r²SCAN run on amorphous indium-gallium oxide (1:5 In:Ga), O atom (bonded to 3 Ga; 3.08 Å from the defect) at an O vacancy with one H 2.2 Å away (charge -1; as H on metal; the missing O was bonded to 3 Ga; the metals nearest to the vacant site are Ga at 1.5 Å, Ga at 1.6 Å, Ga at 2.2 Å, In at 3.2 Å and Ga at 3.4 Å) (remark: such values missed their lab check; a learned potential made the glass; metals trap two of the electrons, and in HSE06 such forms are almost never as stable as charge +1) finished: ¹⁷O NMR quadrupolar coupling parameter C_Q = 4.95 MHz, quadrupolar asymmetry parameter η_Q = 0.35
LAK on r²SCAN geometries run on amorphous mixed oxide of indium, gallium and zinc in the atomic proportions 1:4:1, O atom (bonded to 2 Ga and 1 Zn at 1.84 to 2.00 Å), quenched, defect-free, sample ID 8 (remark: such values missed their lab check; a learned potential made the glass) finished: ¹⁷O NMR quadrupolar coupling parameter C_Q = 4.97 MHz
HSE06 on r²SCAN geometries run on melt-quenched amorphous InGaZnO4 (quench rate 270 K/ps), O atom (bonded to 3 Ga; 3.42 Å from the defect) at an O vacancy (charge +2; the missing O was bonded to 1 In and 2 Ga; nearest metals Ga at 2.0 Å, In at 2.1 Å, In at 2.8 Å, Ga at 3.0 Å and Ga at 3.1 Å) (remark: such values missed their lab check; a learned potential made the glass) finished: ¹⁷O NMR quadrupolar coupling parameter C_Q = 6.81 MHz
r²SCAN run on amorphous Ga-Zn oxide (Ga:Zn = 1:2), O atom (bonded to 1 Ga and 2 Zn; 3.44 Å from the defect) at interstitial H (charge -1; as H on metal; nearest metals Ga at 1.6 Å, Zn at 2.9 Å, Zn at 3.1 Å, Ga at 3.2 Å and Zn at 3.4 Å) (remark: such values missed their lab check; a learned potential made the glass; usually not the lowest form at this charge) finished: ¹⁷O NMR quadrupolar coupling parameter C_Q = 4.69 MHz, quadrupolar asymmetry parameter η_Q = 0.43
r²SCAN with semicore states run on amorphous indium-gallium oxide (1:2 In:Ga), O atom (bonded to 1 In and 2 Ga at 1.84 to 2.12 Å) (the higher in coupling of 2 such), quenched, defect-free, sample ID 4 (remark: such values missed their lab check; a learned potential made the glass; the sign means little, as η is near 1) finished: ¹⁷O NMR quadrupolar coupling parameter C_Q = 4.83 MHz
LAK on r²SCAN geometries run on amorphous indium-zinc oxide (1:3 In:Zn), O atom (bonded to 4 Zn; 2.91 Å from the defect) at an O vacancy holding one H (charge -1; as H on metal; the missing O was bonded to 2 In and 1 Zn; nearest metals Zn at 1.9 Å, In at 2.1 Å, In at 2.2 Å, Zn at 2.6 Å and Zn at 2.9 Å) (remark: such values missed their lab check; a learned potential made the glass; it may ionize in a larger cell; metals trap two of the electrons, and in HSE06 such forms are almost never as stable as charge +1) finished: ¹⁷O NMR quadrupolar coupling parameter C_Q = -2.68 MHz
LAK on r²SCAN geometries run on amorphous In-Ga-Zn oxide (In:Ga:Zn = 1:1:2), O atom (bonded to 1 In, 1 Ga and 2 Zn; 3.09 Å from the defect) at an O vacancy (charge 0; the missing O was bonded to 2 In and 2 Zn; nearest metals Zn at 1.6 Å, In at 1.9 Å, In at 2.4 Å, Zn at 2.6 Å and Ga at 3.3 Å) (remark: such values missed their lab check; a learned potential made the glass) finished: ¹⁷O NMR quadrupolar coupling parameter C_Q = -1.70 MHz
r²SCAN run on amorphous mixed oxide of indium, gallium and zinc in the atomic proportions 3:2:1, O atom (bonded to 2 In and 2 Zn; 3.35 Å from the defect) at an O vacancy (charge +2; the missing O was bonded to 1 In, 1 Ga and 1 Zn; nearest metals Ga at 2.2 Å, In at 2.5 Å, Zn at 2.6 Å, In at 3.1 Å and Ga at 3.5 Å) (remark: such values missed their lab check; a learned potential made the glass; the sign means little, as η is near 1) finished: ¹⁷O NMR quadrupolar coupling parameter C_Q = 3.02 MHz, quadrupolar asymmetry parameter η_Q = 0.93